r²SCAN run on MoO₂ (molybdenum dioxide) [Pbcn, #60] finished: ΔH_f = -2.10 eV atom⁻¹ [measured: MoO2 (P21/c): formation enthalpy = -588.9 kJ/mol (298 K)]
GGA-PBEsol run on NaCl (table salt), under biaxial strain of +0.75% in the (110) plane finished: mass density = 2.177 g/cc, mean NN distance = 2.808 Å, minimum first-shell coordination distance d_min of Na = 2.808 Å, d_max from Na to its first coordination shell = 2.826 Å, (110) out-of-plane strain = -0.530 % [measured: unstrained NaCl (rock salt, Fm-3m): density = 2.17 g/cm³]
PET-OMat-S (machine-learned potential) run on CoNi₂CuSn₄ [P3m1, #156] finished: volume per atom = 17.8 Å³/atom
SevenNet-0 (machine-learned potential) run on Cd2SSe [R-3m] finished: ΔH_f = -0.49 eV atom⁻¹